Simulation summary

With r²SCAN, we obtain for a complex of a S substitutional on N and a native N interstitial (S_N–N_i) in 2H-AlN (charge state 0) (remark: such values missed their lab check, which had only other elements) an initial-state Al 2p binding-energy shift from the perfect crystal (one atom 2.1 Å from the defect's centre, the lower in value of 2 sorts there) of 0.09 eV, an initial-state Al 2p binding-energy shift from the perfect crystal (one atom 2.1 Å from the defect's centre, the higher in value of 2 sorts there) of 0.33 eV, an initial-state Al 2p binding-energy shift from the perfect crystal (mean over 2 atoms 2.6 Å from the defect's centre) of -0.23 eV, an initial-state Al 2p binding-energy shift from the perfect crystal (mean over 2 atoms 3.1 Å from the defect's centre) of 0.12 eV, an initial-state Al 2p binding-energy shift from the perfect crystal (one atom 3.4 Å from the defect's centre) of 0.24 eV and an initial-state Al 2p binding-energy shift from the perfect crystal (mean over 2 atoms 4.8 Å from the defect's centre) of -0.26 eV.
With optB88-vdW//rev-vdW-DF2, we obtain for the O-transfer step from adsorbed MoO(CH2CHCH2) to the Mo(321) surface, MoO(CH2CHCH2)* → Mo(CH2CHCH2)* + O* (remark: the same calculation in rev-vdW-DF2 missed its lab check) an activation barrier from the adsorbed reactant of 0.50 eV.
Calculations on a free-standing (010) film of 6 cation layers cut from antipolar orthorhombic (Pbca) ZrO2 (indexed on a 10.1 × 5.3 × 5.1 Å cell, with 2 × (O replaced by NH) on each face per 51 Å² cell) with r²SCAN+rVV10 (remark: not checked against measurements) yield a surface stress along the cell's 5.08 Å edge (positive if tensile) of -1.92 N/m, a surface stress perpendicular to the cell's 5.08 Å edge (positive if tensile) of -2.99 N/m and a magnitude of the shear surface stress along the cell's 5.08 Å edge of 0.01 N/m.
With TASK on r²SCAN geometries, we obtain for hydrogen-doped In2O3 (Ia-3) with [H_O] = 1.9×10²¹ cm⁻³ (4.17% of that sublattice) (periodically doped with neutral impurities, r2SCAN cell parameters from before doping, excluding SOC) (remark: the same calculation in HSE06 missed its lab check; the Fermi level is uncertain) a Fermi level above the valence band edge of 4.192 eV and a rise of the absorption edge of 1.557 eV.
With r²SCAN+rVV10, we obtain for the N2H4 adsorption complex on an isolated two-dimensional MoS2 single layer (coverage 0.72 × 10¹⁴ cm⁻², molecular state) a deformation energy of the surface of 0.00 eV, a deformation energy of the adsorbate of 0.00 eV, an interaction energy of the deformed adsorbate and surface of -0.28 eV, a nonlocal dispersion term of the adsorption energy of -0.16 eV, a zero-point energy change on adsorption of 0.02 eV and a highest harmonic wavenumber of the adsorbate of 3547 cm-1.
With harmonic transition-state theory on rev-vdW-DF2, we obtain for the reaction CCHCHCHC* → CCHCHCC* + H* on Cu(111) (remark: this method missed its lab check on barriers; a much lower path may exist) a log10 of the forward rate constant in s⁻¹ (200 °C) of -3.5, a log10 of the forward rate constant in s⁻¹ (300 °C) of -0.5, a log10 of the forward rate constant in s⁻¹ (400 °C) of 1.6 and a log10 of the backward rate constant in s⁻¹ (300 °C, per site at unit coverages) of 3.6.
Calculations on P on Sb's site in free-standing monolayer antimonene (buckled honeycomb) with HSE06 yield a most stable charge with Fermi level in mid gap of 0.00 e and an only stable charge of 0.00 e.
Calculations on interstitial H in amorphous In-Ga-Zn oxide (In:Ga:Zn = 2:1:1) (charge -1, as a hydroxyl whose O is bonded to Ga at 1.93 Å, In at 2.08 Å, with the next O 1.97 Å from H) with r²SCAN (remark: a learned potential made the glass; this method's wavenumbers just missed their lab check) yield a harmonic O-H stretch wavenumber of 3454 cm-1, a O-H bond length of 0.979 Å and a Bader charge of H of 0.61 e.